- InGaZnO4 (R3m) with W on 4% of the Ga sites (4.9×10²⁰ cm⁻³), crystal with Ga and Zn in separate layers, periodic array of neutral dopants, at the undoped r2SCAN lattice, site symmetry 3m, no spin-orbit coupling: TASK on r²SCAN geometries (remark: not checked against measurements; another form is close in energy, and other methods may prefer it) height of the Fermi level above the conduction band bottom in the undoped crystal with the same free-electron density and a uniform neutralising background 0.718 eV
- reactant complex of the gas-phase protolysis Ir(cod)Cp + HI → Ir(cod)I + CpH, singlet; cod: 1,5-cyclooctadiene: ωB97X-D3(BJ) Ir-C internuclear distance for the bond broken in going from reactants to products 2.20 Å, Mayer bond order (MBO) of the Ir–C bond cleaved during the reaction 1.99, H-I internuclear distance for the bond broken in going from reactants to products 1.64 Å, Mayer bond order (MBO) of the H–I bond cleaved during the reaction 0.87, iridium–iodine distance for the bond that the reaction forms 4.14 Å, Ir-I MBO (bond formed on reaction) 0.04
- In-Ga-Zn oxide (amorphous, 1:1:4 metal atomic ratio), O atom (bonded to 1 In, 1 Ga and 1 Zn; 2.60 Å from the defect) at an O vacancy (charge +2; the missing O was bonded to 1 In and 3 Zn; nearest metals Zn at 1.8 Å, Zn at 2.0 Å, Zn at 2.2 Å, In at 2.4 Å and Ga at 3.5 Å): r²SCAN (remark: such values missed their lab check; a learned potential made the glass) oxygen-17 quadrupolar coupling C_Q 4.96 MHz, η_Q 0.44
- O₂ interstitial in amorphous InGaZnO₄ with a low mass density of 5.53 g cm⁻³, mean of void-adjacent sites: HSE06 (relaxed in HSE06) + transition-state theory with r²SCAN prefactors (remark: a learned potential made the glass; not checked against measurements; it may sooner change its charge at most sites; a lower hop is often missed; one hop doesn't show how mobile it is) log10 of the per-second rate of O₂ relocation over the lowest barrier, 0 charge state, 100 °C -10.7, log10 of the per-second rate of O₂ relocation over the lowest barrier, 0 charge state, 250 °C -4.4, log10 of the per-second rate of O₂ relocation over the lowest barrier, 0 charge state, 400 °C -1.0
- TaC (tantalum carbide) in Fm3̄m, tin diffusion via vacancies, replacing carbon, with a carbon-site vacancy as its partner: r²SCAN (remark: not checked against measurements; activation energies built on it missed their lab check) activation energy for migration in three dimensions 3.39 eV, maximum saddle-point energy of the dopant-moving jumps, with the lowest dopant–vacancy pair as zero 3.15 eV
- the first transition state in the aqueous cleavage of the P-O bond of PO(OH)2-OPO(OH)2 (a cluster model of phosphosilicate glass) by H3PO4, 3 further explicit waters, etchant at 1 mol/L, associative path; at this point: P-O forms and H transfer: B3LYP-D4/C-PCM P–O(leaving group) distance 1.581 Å, modulus of the imaginary frequency ω_i 118 cm^-1, forming P–O bond distance 1.995 Å, ∠(incoming group···central atom–leaving group) 86 degrees
- free-standing Hf₀.₅Zr₀.₅O₂ slab (parent phase: polar orthorhombic Pca21, orientation: (001), cation layers: 8), P along c, Hf and Zr ordered on alternate planes, F⁻ adsorption on the positive side and F-for-O substitution on the negative side, 1 of each per 26 Å²: r²SCAN on r²SCAN+rVV10 geometries (remark: not checked against measurements; rough, as the bare film leaves this phase) energy change ΔE on adding charges to the faces of the bare film by uptake of HF and loss of H₂O (per pair, negative when favoured) -1.327 eV
- bare TiN(100), surface Ti atom (bonded to 5 N, and to C of the adsorbate; level with the adsorbate-free surface's top heavy atom) beside intact adsorbed CF3, coverage 0.86 per nm²: RPBE ΔSCF on r²SCAN+rVV10 geometries (remark: its lab check passed, but had no case like this; its calibration, in a metal, may not carry over) E_B(Ti 2p3/2) (E_F = 0, calibrated to one experimental line) 454.89 eV
- In₂O₃(111) (bixbyite, hydroxylated, bridging OH: 3.4 nm⁻²), C atom (in C5H7O2; bonded to O and 2 C; one of 2 alike) of reacted acetylacetone (enol) (split into C5H7O2 (on In) and H (on O)), adsorption density 0.56 nm⁻²: r²SCAN ΔSCF on r²SCAN+rVV10 geometries (remark: other products may be lower; less sure, as electrons probably drifted into a level that the hole pulls down) C 1s BE (vs. E_vac of the adsorbate-free surface, one-point calibration to experiment) 291.36 eV
- *H₂O₂ → *OOH + *H on CH₂CHCH₂*-precovered Rh(111), 3.0 CH₂CHCH₂* nm⁻², lateral cell area: 1.01 nm²: optB88-vdW//rev-vdW-DF2 (remark: the same calculation in rev-vdW-DF2 missed its lab check on clean surfaces' barriers; any barrier to entering the layer is left out; a reactant or product has no intact minimum) TS energy vs. gas-phase reactant -0.14 eV
- Pt on Si's site with added H near the interface of HfO2/SiO2 on Si0.75Ge0.25(001) strained to Si, 3.1 Å into the Si0.75Ge0.25 from interface 1, the upper (001) face of Si0.75Ge0.25 against SiO2: HSE06 (remark: one site in one model) total spin magnetic moment (q = 0) 1 μ_B, Hirshfeld spin moment of the Pt atom carrying the most spin, charge state 0 0.25 μ_B
- perovskite BaTiO3 with 1 Na for Ba and 1 F for O in 8 formula units, lowest arrangement found, stress-free, space group Cm, pseudocubic axes a ≤ b ≤ c: LDA (remark: the same calculation in r2SCAN+rVV10 missed its lab check; functionals give different space groups; the cell is polar, so this may be a frozen ferroelectric's response) soft phonon frequency for polarization along a 76 cm^-1, soft TO mode frequency for E ∥ b 76 cm^-1, soft-mode frequency along the c axis 89 cm^-1, soft-mode share of the a-axis lattice permittivity 0.32, proportion of the ionic dielectric response along b arising from the soft phonon 0.32, ratio of the soft-mode dielectric strength to the ionic permittivity along c 0.13
- wurtzite GaN in P63mc, Ir on Ga's site, charge 0, spin 1, about Cs symmetry, nucleus: Ir with 4 N at 2.02 to 2.13 Å, part of the defect and with the most spin: r²SCAN on HSE06 geometries (remark: transition-metal guests' couplings missed their lab check; the orbital term is left out, and may be large; the isotropic part lacks core polarization; in a test radical the isotropic part was over 25% off the all-electron value) anisotropic ¹⁹³Ir hyperfine constant b (A∥ = a + 2b) -14.7 MHz
- reaction Hf(CH3)2Cp2* → Hf(cyclo[CCHCHCHCH])(CH3)2(Cp)* + H* on Si-terminated HfSi(210) (axes b < c < a): harmonic transition-state theory on optB88-vdW//rev-vdW-DF2 (remark: the same calculation in rev-vdW-DF2 missed its lab check on barriers) log10 k_fwd (s⁻¹) at 200 °C 3.7, log10 k_fwd (s⁻¹) at 300 °C 5.3, log10 k_fwd (s⁻¹) at 400 °C 6.4, log10 of the reaction probability per gas-surface collision at 300 °C -1.3
- Be-substituted rocksalt CaO (8 Be_Ca per 16-f.u. cell), one SQS supercell, lattice and ions fully relaxed: HSE06 on r²SCAN+rVV10 geometries (remark: not checked against measurements; the rock-salt cell is probably only metastable; the rock-salt cell is partly reconstructed) ΔE vs. 0.5 rocksalt CaO + 0.5 wurtzite BeO 347.0 meV per formula unit
- N vacancy in the near-interface region of Si₃N₄ on polar-face Al₀.₂₅Ga₀.₇₅N, 3.9 Å from interface 1 toward the Al₀.₂₅Ga₀.₇₅N bulk, metal-polar (0001) Al₀.₂₅Ga₀.₇₅N/Si₃N₄ boundary, bonds to 4 Ga: HSE06 (remark: one site in one model; this method missed its lab check) +3/+1 CTL relative to the Al₀.₂₅Ga₀.₇₅N VBM 0.64 eV, energy from the +3/+1 defect transition level up to the Al₀.₂₅Ga₀.₇₅N CBM 3.08 eV, thermodynamic transition level ε(+3/+1) relative to the valence band maximum of amorphous Si₃N₄ -0.16 eV, E_c − E(+3/+1), amorphous Si₃N₄ 4.60 eV, +1/0 CTL relative to the Al₀.₂₅Ga₀.₇₅N VBM 3.02 eV, energy from the +1/0 defect transition level up to the Al₀.₂₅Ga₀.₇₅N CBM 0.70 eV
- the gas-phase protolysis Ga(C2H5)3 + HBr → Ga(C2H5)2Br + C2H6: PBE0-D3(BJ)//ωB97X-D3(BJ) (remark: the same calculation in ωB97M-V missed its lab check on activation energies) enthalpy barrier at 298 K with respect to the free reactants on the singlet potential energy surface -10.3 kJ mol⁻¹
- F_O in amorphous Ga-Zn oxide (Ga:Zn = 5:1), O site, pre-defect bonds to Ga of 1.81/1.87/1.96 Å, E_F = E_C, vs. ½F₂ and ½O₂: r²SCAN (remark: a learned potential made the glass; not checked against measurements; one site in one model) E^f (q = +1) -0.47 eV
- uncoated wurtzite-phase ZnO (101̄0), ordered monolayer of the phosphonic acid C12H11O3P (R-PO(OH)2 → RPO3H* + H*, R = biphenyl-4-yl, H* on a surface anion), Γ = 2.39 molecules nm⁻², 2/cell: r²SCAN+rVV10 on rev-vdW-DF2 geometries (remark: not checked against measurements; protons moved, so the layer isn't quite the equation's product) reaction energy per molecule relative to the uncoated surface and gas-phase molecules (negative = favorable) -4.09 eV
- bare Pt(111) surface, F atom (in F5W; bonded to W; F-W 1.87 Å) of the adsorbed product of the step WF6 → WF5* + F*, adsorption density 0.94 nm⁻²: r²SCAN ΔSCF on r²SCAN+rVV10 geometries (remark: not checked against measurements; the program warned about the relaxation's electronic state; the product may have lower forms) F 1s BE shift, initial-state part (adsorbate-free surface WF added, reference: F bonded to W in gas-phase WF₆) -1.42 eV
- β-silicon nitride, technetium-on-silicon substitution (Tc_Si), overall spin moment 1 μB when the defect charge is -2, 0 μB when it is -3, metastable arrangement when it is -2: DD-r²SCAN (remark: one charge is never the lowest (negative U); such values missed their lab check) emission bandwidth at 0 K for electron capture by a center of charge -2 0.52 eV, photoluminescence linewidth at 0 K for recombination of a valence-band hole with the defect in charge state -3 0.53 eV
- α-quartz silica in P3₂21, defect pair of an aluminum-on-silicon substitution and a sodium interstitial defect (Al_Si–Naᵢ), charge +1, spin 1/2, about C1 symmetry, nucleus: O with 1 Si at 1.61 Å and 1 Al at 1.72 Å, 2.52 Å from the atom with the most spin: HSE06 (remark: HSE06, which gave the structure, may spread the hole too far) p-projected spin magnetization within the atom's PAW sphere 0.223 electrons
- In-Ga-Zn oxide (amorphous, 3:2:1 metal atomic ratio), In atom (bonded to 5 O at 2.11 to 2.15 Å), melt-quench model no. 3, without defects: HSE06 on r²SCAN geometries (remark: such values missed their lab check, which had only other elements; a learned potential made the glass) ¹¹⁵In C_Q -168 MHz
- interstitial O near the a-HfO₂/a-InGa₃Zn₂O₈ interface, inside the amorphous HfO₂ film, 3.4 Å off interface 2, +2 state bonded to 2 hafnium and 1 oxygen, -2 state bonded to 3 hafnium: HSE06 (remark: one site in one model) total spin magnetic moment (q = +2) 0.00 μ_B, O–O bond length, the shortest bond of the O atom, in charge state +2 1.468 Å, intrinsic atomic orbital charge, O atom, q = +2 -0.41 e